Computed values

Compound	Symmetry	Case	Method	Remark	Result	experimental value
Cu2In2SnSb	P-4m2	-	TM	-	cell volume per atom 21.0 Å3/atom	-
MoNAs	C2/m, No. 12	-	PET-MAD-S 1.6 (machine-learned potential)	-	bulk elastic modulus 101 GPa	-
CsClF6	R-3m, No. 166	-	HISS	doubtful	reciprocal of the direction-averaged inverse hole effective mass 7.250 m_e	-
AgLaZnIn2	I4mm	-	PBEsol	-	elastic stiffness coefficient c33 106.4 GPa; elastic stiffness coefficient c44 41.69 GPa; Drude plasma energy ħω_p averaged over directions 4.903 eV; unscreened plasma energy in the basal plane 5.184 eV; Drude plasma energy ħω_p along the c axis 4.288 eV; directionally averaged resistivity–mean free path product 13.52 10⁻¹⁶ Ω m²	-
SnPtTe4 (tin platinum telluride)	Imma, No. 74	-	PET-OMAD-S (machine-learned potential)	-	lowest zone-center optical phonon frequency (negative if imaginary) 29.69 cm-1	-
SrRhSn intermetallic	P4/nmm, No. 129	+2% uniaxial strain along [110]	MACE-MPA-0 (machine-learned potential)	-	cell volume per atom 27.5 Å3/atom	-
AgSb	Amm2	-	LDA	-	density of states N(E) averaged over approximately E_F ± 0.2 eV 0.489 states/eV per atom	-
Ag3TaTe4	P-43m	-	PET-OMat-S (machine-learned potential)	-	enthalpy of formation -0.25 eV/atom	-
LiFeCl4	I-4	-	r²SCAN	-	average electron effective mass 6.23 m_e	-
MnFe2Pt intermetallic	R-3m, No. 166	-	MACE-MPA-0 (machine-learned potential)	not the ground state	lowest zone-center optical phonon frequency (negative if imaginary) 60.46 cm-1	-
W2S3Te	P3m1, No. 156	-2% uniaxial strain along [11-20]	r2SCAN+D3(BJ)	-	lowest zone-center optical phonon frequency (negative if imaginary) 24.88 cm-1	-
CuPbBi intermetallic	F-43m, No. 216	at 3 GPa	CHGNet 0.3.0 (machine-learned potential)	-	cell volume per atom 24.3 Å3/atom	-
CaPbCl2I2	P-1	-	rVV10	-	bulk elastic modulus 16 GPa	-
NbTi2 intermetallic	Fd-3m, No. 227	-	r2SCAN+rVV10	-	calculated VBM–CBM gap 0.00 eV	NbTi2 (phase not stated): band gap = 0 eV (a metal, no gap)
Ta3Ru	Fm-3m	-	r²SCAN	-	enthalpy of formation -0.23 eV/atom	-
Ca2Rh2Zn	Immm	-	r²SCAN	-	cell length a 4.080 Å; b 5.673 Å; c-axis length 8.658 Å; volumetric mass density 5.823 g/cm^3; mean nearest-neighbour distance 2.710 Å	-